Task: estimate the LDA result for ordered PtGe<sub>0.25</sub>Si<sub>0.75</sub> (space group Pm, monoclinic) ((100) biaxial strain, ε = -2.4%).
Answer: cell volume per atom 14.8 Å3/atom

Q: What does LAK give for ordered Nb<sub>0.5</sub>Ta<sub>0.5</sub>C (space group P4/mmm, tetragonal)?
A: The cell volume per atom is 11.4 Å3/atom.